Calculated properties

When a tetragonal P4mm PbZr<sub>0.5</sub>Ti<sub>0.5</sub>O<sub>3</sub>(001) slab between two Ir-terminated IrAl(001) contacts held at the same potential (17 cation planes thick, ending in (Zr,Ti)O2, ordered alloy, CsCl-type IrAl strained to fit the film, abrupt single-domain model) is calculated with PBEsol with a finer k-mesh on r2SCAN+rVV10 geometries (remark: the same calculation in r2SCAN+rVV10 missed its lab check; the electrode is strained by up to 5.7%; sensitive to the k-mesh; carriers spilled into the film in r2SCAN+rVV10, so barriers and fields reflect a pinned band edge, not the interface; includes any change in the interface's bonding), the change in electron Schottky barrier height on polarization reversal (P away from minus toward the electrode) is 1.27 eV.
When the ligand-exchange pathway from RuCl₄ + GeH₄ to RuHCl₃ + GeH₃Cl in the gas phase is calculated with transition-state theory with Eckart tunneling on ωB97M-V//ωB97X-D3(BJ) (remark: not checked against measurements; a ground state's spin is unsure; spin-contaminated), the log10 of the bimolecular rate constant in cm³/(molecule·s) at 100 °C (high-pressure limit) is -22.8, the log10 of the bimolecular rate constant in cm³/(molecule·s) at 200 °C (high-pressure limit) is -20.7, the log10 of the bimolecular rate constant in cm³/(molecule·s) at 300 °C (high-pressure limit) is -19.2 and the log10 of the bimolecular rate constant in cm³/(molecule·s) at 400 °C (high-pressure limit) is -18.2.
We ran transition-state theory with Eckart tunneling on PW6B95-D3(BJ)//ωB97X-D3(BJ) on the gas-phase protolysis Ru(MeCp)2 + HCl → Ru(MeCp)Cl + MeCpH (MeCpH: 1-methylcyclopentadiene) (remark: the same calculation in ωB97M-V missed its lab check on rates) and found that its log10 of the bimolecular rate constant in cm³/(molecule·s) at 100 °C (high-pressure limit) is -32.7, its log10 of the bimolecular rate constant in cm³/(molecule·s) at 200 °C (high-pressure limit) is -28.0, its log10 of the bimolecular rate constant in cm³/(molecule·s) at 300 °C (high-pressure limit) is -25.4 and its log10 of the bimolecular rate constant in cm³/(molecule·s) at 400 °C (high-pressure limit) is -23.5.
We ran rev-vdW-DF2 on fluorine-for-sulfur substitution paired with a neighbouring sulfur vacancy within the same sulfur sublayer of free-standing 1L 2H-WS<sub>2</sub> (remark: such values missed their lab check) and found that its transition level ε(1+/0) measured from the VBM is 0.71 eV, its donor ionization energy (1+/0) is 1.16 eV, its ε(+1/0) vs. vacuum is -5.22 eV, its acceptor ionization energy (0/1-) is 1.57 eV, its transition level ε(0/1-) measured down from the CBM is 0.30 eV and its ε(0/-1) vs. vacuum is -4.36 eV.
When the etch step H(g) → H (on the site's neighbour Si), with the surface's Si-Si parted (the first reaction of H• near the Sn-Si back bond of (*Si)2(*SiH)SnH; Sn in place of the reacting Si atom) on (2×1) Si(100) with one hydrogen atom chemisorbed on each atom of the surface dimers (1.18 nm² cell) is calculated with r2SCAN+rVV10, the ZPE(product) − ZPE(separated reactants) is 0.18 eV.
We ran HSE06 ΔSCF on r2SCAN geometries on an Au substitutional on Ti (Au<sub>Ti</sub>) in antiferrodistortive strontium titanium trioxide (charge -3, atom: Ti with 6 O at 1.75 to 2.10 Å, 4.6 Å from the defect) (remark: such values missed their lab check, which had only other elements) and found that its Ti 2p core-electron binding energy shift (ΔCEBE) relative to the pristine lattice is -0.63 eV.
We ran rev-vdW-DF2 on an ordered monolayer of the amine C10H6F17N (R-NH2 → RNH2*, R = 1H,1H,2H,2H-perfluorodecyl) on bare Ni(111) (3.21 molecules per nm², 1 per cell) (remark: this kind of calculation missed its lab check; such tilts were far too large) and found that its polar angle of the tail axis measured from the substrate normal is 44 deg.
We ran r²SCAN on an O atom (bonded to 3 In; 2.09 Å from the defect) at interstitial H (charge -1; as a hydroxyl; nearest metals In at 2.4 Å, In at 2.7 Å, In at 2.7 Å, In at 3.3 Å and In at 3.4 Å) in amorphous indium zinc oxide with an atomic In:Zn ratio of 2:1 (remark: not checked against measurements; a learned potential made the glass; it may ionize in a larger cell; metals trap two of the electrons, and in HSE06 such forms are almost never as stable as charge +1; without the cell's charged background, about 0.2 eV higher per unit of positive charge; with the core hole its sign may differ) and found that its initial-state O 1s core-level shift (CLS) from the mean O binding energy in the defect-free film is -0.36 eV and its O 1s binding energy shift without final-state effects, relative to the same atom in the absence of the defect is 0.28 eV.
When a bilayer of GaSe-type GaInSe2 (Se-Ga-In-Se from the bottom) on ZrSe2 in AbC AbbA stacking (sites lettered from the bottom, anions in capitals, strained to a common lattice) is calculated with optB86b-vdW (remark: not checked against measurements; sensitive to the choice of valence shells), the d<sub>int</sub> (distance between the layers' facing atomic planes) is 3.022 Å.
We ran r²SCAN on a free-standing 0.61 nm thick (112) film of Pt2Si (I4/mmm) (3 atomic layers, 300 K, current along [1-10]) (remark: not checked against measurements) and found that its ballistic conductance normalised to width is 2.27 G₀/nm, its ballistic conductance normalised to cross-sectional area is 0.288 ×10¹⁵ S/m², its ballistic conductance per unit area relative to bulk is 0.533 and its (σ/τ)/(σ/τ)_bulk at equal constant τ is 0.289.
We ran RPBE//rev-vdW-DF2 on the elementary step SiHI<sub>2</sub>* → SiHI* + I* on RuSi(110) (CsCl structure, Ru/Si termination) precovered with 14.4 Si nm⁻² (0.97 nm² cell) (remark: the surface itself rearranges) and found that its reverse E<sub>a</sub> relative to isolated adsorbed products is 0.58 eV.
We ran r2SCAN ΔSCF on HSE06 geometries on an O atom (bonded to 2 Ga at 1.81 to 1.85 Å and 2 Zn at 2.18 to 2.27 Å; 3.3 Å from the defect's centre; 3.5 Å into the amorphous InGaZnO4 from the interface) at an O vacancy with added Cl (charge +1; 2.5 Å into the amorphous InGaZnO4 from the interface) in a stack of a-SiO<sub>2</sub> on a-InGaZnO<sub>4</sub> (remark: atoms' shifts narrowly missed their lab check; one small model of the interface; includes a wider rearrangement of the stack) and found that its oxygen 1s binding energy minus its average over the interior of the amorphous InGaZnO<sub>4</sub> lacking the defect is 0.60 eV.